DFT results

gaseous Ge(NH2), name: amidogermanium
functional: binary-encounter-Bethe (BEB) theory on Hartree-Fock orbitals with an ωB97M-V threshold
remark: not checked against measurements
electron-impact ionization rate coefficient (Maxwellian electrons, kT = 2 eV): 1e-15 m³/s
electron-impact ionization rate coefficient (Maxwellian electrons, kT = 3 eV): 4.6e-15 m³/s
electron-impact ionization rate coefficient (Maxwellian electrons, kT = 5 eV): 1.8e-14 m³/s
electron-impact ionization rate coefficient (Maxwellian electrons, kT = 10 eV): 6.6e-14 m³/s

free-standing (101) slab of tetragonal (P42/nmc) ZrO₂ with 2 cation layers, Miller indices refer to a 3.6 × 3.6 × 5.2 Å cell, 4 O per 45 Å² cell on each surface replaced by 2 F each
functional: r2SCAN+rVV10
remark: not checked against measurements; the film left that phase as it relaxed, and what it became depends on the search; the phase may yet survive in DFT
mean bond length of F bound to 2 cations (inside the film): 2.22 Å
mean Bader charge of F bound to 2 cations (inside the film): -0.81 e
mean bond length of F bound to 3 cations (inside the film): 2.28 Å
mean Bader charge of F bound to 3 cations (inside the film): -0.80 e

gaseous IrH(CO)4, name: tetracarbonylhydridoiridium
functional: ωB97M-V//ωB97X-D3(BJ)
root-mean-square radius of the extra electron's orbital in the relaxed anion: 2.1 Å

(110)-twinned MnP-type NiSi with Si replaced by Zn at the twin boundary, solute concentration per unit boundary area: 2.94 nm⁻²
functional: r2SCAN + Landauer transport
remark: this method missed its lab check on pure metals' clean boundaries; may not be converged
specific resistance added to the clean boundary's: 0.21 fΩ m²
specific resistance: 1.38 fΩ m²
mean electron reflection probability: 45.5 %
Landauer conductance per area: 0.3300 ×10¹⁵ S/m²

free pair of neutral arsenic and xenon atoms, lowest-energy state found, separate α and β spatial orbitals
functional: scalar-relativistic ωB97M-V
remark: unlike r2SCAN's
net number of unpaired spins (0.5 Å apart): 3
net number of unpaired spins (2.6 Å apart): 1

CH₃N* → CH₃* + N* on W(110)
functional: non-spin-polarized r2SCAN+rVV10//rev-vdW-DF2
remark: the same calculation in rev-vdW-DF2 missed its lab check; these minima needn't be the lowest
forward barrier from the local minimum just before the transition state: 1.666 eV
reverse barrier from the local minimum just after the transition state: 2.192 eV

gas-phase dissociative electron attachment e⁻ + RuMeF → RuF⁻ + CH3
functional: CCSD(T)//ωB97X-D3(BJ)
remark: not checked against measurements
thermochemical threshold energy at 0 K: 1.08 eV

amorphous In-Ga-O with In:Ga = 1:5, Ga atom (neighbours O at 1.80, 1.85 and 1.93 Å; H at 1.59 Å; nearest metal Ga at 2.72 Å; 1.59 Å from the defect) at an O vacancy holding one H (charge +1; as H on metal; the missing O was bonded to 3 Ga; nearest metals Ga at 1.8 Å, Ga at 2.2 Å, Ga at 2.3 Å, Ga at 2.8 Å and Ga at 3.4 Å)
functional: HSE06 ΔSCF on r2SCAN geometries
remark: not checked against measurements; a learned potential made the glass; without the cell's charged background, about 0.2 eV higher per unit of positive charge
core-level Ga 2p binding-energy shift (relative to its element's mean in the defect-free film): 0.25 eV

adsorbate-free TiN(100), recoil ejection of N from the surface, single recoil event of 9.635 eV, outermost N knocked outward at 0° to the surface normal, 5 N-Ti bonds to the substrate, 0.71 nm² supercell at 0 K
functional: r2SCAN molecular dynamics
magnetic moment within the N's atomic spheres (at 62.61 fs): 1.78 μB

the aqueous cleavage of the Si-Cl bond of Si(OSiH3)3-Cl (a cluster model of SiO2 with leftover Cl) by F⁻, 3 further explicit waters, etchant at 1 mol/L, associative path
functional: PBE0-D3(BJ)/SMD//B3LYP-D4
remark: this method missed its lab check; the change with temperature is unreliable; rough, as its top isn't a saddle
log10 of the Eyring rate per bond in s⁻¹ (80 °C, 1 mol/L of etchant): 3.9

SiMe2(NMe2)2 adsorbed on bare Mo(110), molecular adsorption, coverage 0.89 nm⁻²
functional: vdW-DF2
remark: the same calculation in r2SCAN+rVV10 missed its lab check; at best metastable, as a reacted form is lower in r2SCAN+rVV10
adsorption energy (negative if bound): -0.80 eV

the reaction SiH2N(CH3)2* → SiHN(CH3)2* + H* on Ni-terminated δ-Ni2Si(100) (axes b < a < c)
functional: harmonic transition-state theory on r2SCAN+rVV10//rev-vdW-DF2
remark: the same calculation in rev-vdW-DF2 missed its lab check on barriers
log10 of the forward rate constant in s⁻¹ (200 °C): 10.3
log10 of the forward rate constant in s⁻¹ (300 °C): 11.0
log10 of the forward rate constant in s⁻¹ (400 °C): 11.4
log10 of the backward rate constant in s⁻¹ (300 °C, per site at unit coverages): 13.1

gaseous NbF2Cl, name: chlorodifluoroniobium
functional: PBE0-D3(BJ)//ωB97X-D3(BJ)
remark: the singlet is spin-contaminated, so the true gap may differ much
electronic energy of the singlet relative to the triplet: 0.24 eV

gas-phase dissociation HfMeF → HfF + CH3
functional: B2GP-PLYP-D3(BJ)//ωB97X-D3(BJ)
remark: not checked against measurements; the spin-orbit correction may lower a closed shell slightly too much
bond dissociation energy at 0 K: 2.90 eV

HfO₂ on SiO₂ on Si(110), Si dangling bond (backed by three Si, a centre of the Pb family) near the interface, 0.9 Å into the Si from interface 1, the upper (110) face of Si against SiO2, total charge 0, reaction: Si• + H2 → Si-H + H
functional: LC-ωPBE + transition-state theory with a kT/h prefactor
remark: one path at one site in one model; the released atom ends up bonded, not free; the same calculation in HSE06 missed its lab check
log10 of the zero-point-corrected forward rate per second (at 125 °C): -1.6
log10 of the zero-point-corrected forward rate per second (at 400 °C): 4.5
log10 of the zero-point-corrected reverse rate per second (at 125 °C): 4.3
log10 of the zero-point-corrected reverse rate per second (at 400 °C): 8.1

In-Ga-Zn oxide (amorphous, 1:2:1 metal atomic ratio), Ga atom (bonded to 4 O; 3.56 Å from the defect) at interstitial H (charge -1; as a hydroxyl; nearest metals Zn at 2.3 Å, Ga at 2.4 Å, Zn at 2.9 Å, In at 2.9 Å and Ga at 3.0 Å)
functional: DFT-r2SCAN
remark: such values missed their lab check; a learned potential made the glass; metals trap two of the electrons, and in HSE06 such forms are almost never as stable as charge +1; includes a lasting rearrangement of the glass
quadrupole coupling C_Q of ⁷¹Ga: 12.7 MHz
field-gradient asymmetry η: 0.86

gaseous AlFI⁻, singlet, anion of: fluoroiodoaluminium
functional: ωB97X-D3(BJ)
Hirshfeld charge on the Al atom: -0.10 e
Hirshfeld charge on the F atom: -0.39 e
Hirshfeld charge on the I atom: -0.50 e

gas-phase F-loss channel [PFCl₂]⁺ → [PCl₂]⁺ + F
functional: ωB97M-V//ωB97X-D3(BJ)
remark: not checked against measurements
dissociation energy at 0 K: 3.38 eV

reaction NbF₂(g) + e⁻ → NbF⁺(g) + F⁻(g) + e⁻
functional: PBE0-D3(BJ)//ωB97X-D3(BJ)
remark: not checked against measurements
thermochemical threshold energy at 0 K: 10.61 eV

layer of adsorbed I atoms on Si-terminated ZrSi₂(021) (c < a < b setting), 0.92 nm² surface supercell
functional: r2SCAN+rVV10//rev-vdW-DF2
remark: not checked against measurements; the surface itself rearranges; at best metastable in rev-vdW-DF2
mean formation energy per adsorbate (7.6 per nm², against I2(g)): -1.34 eV

orthorhombic potassium copper telluride (K₂Cu₅Te₅) [Cmcm], cell setting with a < b < c
functional: DFT-r2SCAN
remark: without dispersion, so weakly bound layers or chains may lie too far apart
lattice constant a: 4.103 Å
lattice constant b: 16.072 Å
lattice constant c: 18.867 Å

interstitial H near the interface of SiO2 on Si0.5Ge0.5(001) strained to Si, 1.8 Å into the amorphous SiO2 from interface 1, bonded to 1 Si at charge +1, bonded to 1 Si at charge -1
functional: DFT-HSE06
remark: one site in one model; this method missed its lab check
vertical level above valence band of Si0.5Ge0.5 (charge 0 to -1): 0.75 eV
relaxation energy after the vertical transition (charge 0 to -1): 0.41 eV
vertical level above valence band of Si0.5Ge0.5 (charge -1 to 0): -0.11 eV
relaxation energy after the vertical transition (charge -1 to 0): 0.45 eV
mass-weighted displacement ΔQ between the charge states (0/-1): 4.4 amu^½ Å

Ir on W's site in free-standing monolayer 2H-WS2
functional: DFT-HSE06
remark: a hybrid suits the metal reservoir poorly; a lower bound, as the guest's own compounds aren't counted; not checked against measurements
formation energy when neutral (W-rich, with Ir from fcc Ir): 4.19 eV
formation energy when neutral (S-rich, with Ir from fcc Ir): 1.44 eV

the gas-phase dissociative electron attachment e⁻ + GeCl3(O2CH) → GeCl3 + O2CH⁻
functional: B2GP-PLYP-D3(BJ)//ωB97X-D3(BJ)
remark: not checked against measurements
thermochemical threshold energy at 0 K: 0.39 eV